{"compound": "Li3CmSe3", "space_group": "R-3, rhombohedral", "method": "r²SCAN", "hull distance [meV/atom]": 15, "E_coh [eV atom⁻¹]": 3.95, "density [g/cm3]": 5.23, "net magnetic moment [μB per formula unit]": 0.00, "E_form (SOC) [eV atom⁻¹]": -1.644}
{"compound": "Tl4Nd3TmS8", "space_group": "R-3m, rhombohedral", "method": "r2SCAN+rVV10 shifted to the HSE06 gap", "refractive index for 589 nm light polarised normal to the c axis": 2.76, "real part of the refractive index for E ∥ c at 589 nm": 2.82}